crystal & case & method & lowest Wiberg index of any tungsten–chlorine bond & largest Wiberg index of any bond between tungsten and chlorine & W–oxo bond order (Wiberg) & minimum W–water Wiberg bond order & largest W–O(water) Wiberg bond index \\
\hline
aqueous [WO$_2$Cl$_2$(H$_2$O)$_2$] complex & distorted octahedral, S = 0 & ωB97M-V/SMD//B3LYP-D4 with no outer waters & 0.67 & 0.68 & 1.78 & 0.22 & 0.24 \\